initial complex formed between Al(CH3)2Cl and SiF2 in the gas phase en route to the insertion product Al(SiClF2)(CH3)2, singlet
functional: ωB97X-D3(BJ)
Al-Cl bond length (bond that breaks during the reaction): 2.29 Å
Mayer bond order of the Al–Cl bond broken in the reaction: 0.63
distance between the Al and Si atoms that become bonded in the reaction: 3.05 Å
Al-Si Mayer bond order (bond formed by the reaction): 0.05
distance between the Si and Cl atoms that become bonded in the reaction: 2.40 Å
Si-Cl Mayer bond order (bond formed by the reaction): 0.61

polar o-Hf0.5Zr0.5O2 with 6.25% of the cations replaced by Gd and 1.56% of the O sites left vacant as compensation, clamped to the polar phase's (001) plane at -2% biaxial strain, in its own lowest orientation, one quasi-random Hf15Zr15Gd2O63 cell
functional: r2SCAN
remark: not checked against measurements
ΔE relative to the polar Pca2_1 film: -22.9 meV per formula unit

tetragonal (P42/nmc) ZrO2 with Y on 6.25% of the cation sites, Ti on 3.12% of the cation sites and compensating vacancies on 1.56% of the O sites, stress-free, one quasi-random Zr29Y2TiO63 cell
functional: HSE06
remark: not checked against measurements
pseudocubic short-axis length: 5.092 Å
middle pseudocubic lattice parameter: 5.092 Å
longest edge of the pseudocubic cell: 5.172 Å

amorphous SiO2 of ordinary density, built by bond switching, one Ar atom, at one cell's bottleneck, in a ring of 12 Si and 12 O atoms, centred 2.53 Å from the nearest atom of the undisturbed glass, closest contact Ar to O 2.74 Å
functional: r²SCAN on r²SCAN+rVV10 geometries
remark: the same calculation in r2SCAN+rVV10 missed its lab check on average over such films; the glass is a bond-switching model
permeation barrier (highest point on the lowest-barrier path through the glass, relative to the free gas): 0.58 eV
overall diffusion barrier along the optimal minimum-energy path (MEP) through the glass, referenced to the lowest-energy site: 0.64 eV

gas-phase ion-pair formation e⁻ + SiMe2(SiMe3) → SiMe2⁻ + SiMe3⁺ + e⁻
functional: B2GP-PLYP-D3(BJ)//ωB97X-D3(BJ)
remark: not checked against measurements
reaction threshold energy from thermochemistry at 0 K: 8.17 eV

amorphous Ga-Zn oxide (Ga:Zn = 1:5)
functional: r2SCAN
remark: a learned potential made the glass; not checked against measurements
average effective electron mass: 0.240 m_e

bare amorphous InGaZnO4, surface Ga atom (bonded to 4 O, and to F of the adsorbate; 0.9 Å below the adsorbate-free surface's top heavy atom) beside reacted XeF2 (split into Xe (on Zn) and 2 × F (on Ga)), coverage 0.86 per nm²
functional: HSE06 ΔSCF on r²SCAN+rVV10 geometries
remark: its lab check passed, but had no case like this; one small patch, and a learned potential made the glass; other products may be lower
Ga 2p3/2 CLS relative to the substrate component: 0.80 eV

amorphous In-Ga oxide (In:Ga = 1:1), In atom (bonded to 6 O; to 5 O without the defect; 3.22 Å from the defect) at an O vacancy holding one H (charge +1; as H on metal; the missing O was bonded to 1 In and 2 Ga; nearest metals Ga at 1.7 Å, In at 2.2 Å, Ga at 2.8 Å, In at 3.4 Å and Ga at 3.6 Å)
functional: LAK on r²SCAN geometries
remark: such values missed their lab check, which had only other elements; a learned potential made the glass; includes a lasting rearrangement of the glass
¹¹⁵In quadrupolar coupling constant C_Q: 249 MHz